Simulation summary

At the B2GP-PLYP-D3(BJ)//ωB97X-D3(BJ) level, gaseous SiF3(OEt) (name: ethoxytrifluorosilane) (remark: not checked against measurements) shows a vertical ionization potential of 11.92 eV and an adiabatic ionization potential of 10.88 eV.
At the ωB97M-V//ωB97X-D3(BJ) level, gaseous MoCl(CO)4 (name: tetracarbonylchloromolybdenum) (remark: not checked against measurements) shows a vertical ionization potential of 8.36 eV, a VEA of 2.92 eV, an EA_ad of 3.23 eV and an anion VDE of 3.66 eV.
According to PBE0-D3(BJ)//ωB97X-D3(BJ), gaseous Ru(Me-amd)(CO)2 (name: dicarbonyl(N,N'-dimethylacetamidinato)ruthenium) (remark: not checked against measurements) has a vertical ionization potential of 7.21 eV, a VEA of 1.37 eV, an EA_ad of 1.56 eV and an anion VDE of 1.79 eV.
At the PBE0-D3(BJ)//ωB97X-D3(BJ) level, gaseous WOF4(NHMe2) (name: (dimethylamine)tetrafluorooxotungsten) (remark: not checked against measurements) shows a vertical ionization potential of 10.82 eV, an ionization energy (adiabatic, cation in loosely held pieces) of 8.86 eV, a VEA of 1.13 eV, an EA_ad of 1.66 eV and an anion VDE of 2.35 eV.
According to ωB97M-V//ωB97X-D3(BJ), gaseous BCl2(OtBu) (name: (tert-butoxy)dichloroborane) (remark: not checked against measurements) has a vertical ionization potential of 10.94 eV and an adiabatic ionization potential of 10.11 eV.
According to B2GP-PLYP-D3(BJ)//ωB97X-D3(BJ), gaseous RhCp(NH3) (name: ammine(cyclopentadienyl)rhodium) (remark: not checked against measurements) has a vertical ionization potential of 5.88 eV and an adiabatic ionization potential of 5.58 eV.
At the ωB97M-V//ωB97X-D3(BJ) level, gaseous Zn(CF3)2 (name: bis(trifluoromethyl)zinc) shows a vertical ionization potential of 11.27 eV.
According to PBE0-D3(BJ)//ωB97X-D3(BJ), gaseous Ir(hfac)(cod) (name: (1,5-cyclooctadiene)(hexafluoroacetylacetonato)iridium) (remark: not checked against measurements) has a vertical ionization potential of 7.50 eV, an adiabatic ionization potential of 7.36 eV, a VEA of 1.35 eV, an EA_ad of 1.79 eV and an anion VDE of 2.10 eV.
At the CCSD(T)//ωB97X-D3(BJ) level, gaseous SiH2(OMe)2 (name: dimethoxysilane) (remark: not checked against measurements) shows a vertical ionization potential of 10.87 eV and an adiabatic ionization potential of 10.11 eV.
According to ωB97M-V//ωB97X-D3(BJ), gaseous BF(NH3) (name: amminefluoroboron) (remark: not checked against measurements) has a vertical ionization potential of 9.58 eV and an adiabatic ionization potential of 7.22 eV.
At the ωB97M-V//ωB97X-D3(BJ) level, gaseous tBuNH2 (name: tert-butylamine) shows a vertical ionization potential of 9.29 eV and an adiabatic ionization potential of 8.53 eV.
According to CCSD(T)//ωB97X-D3(BJ), gaseous RuO3 (name: ruthenium trioxide) has a vertical ionization potential of 10.91 eV.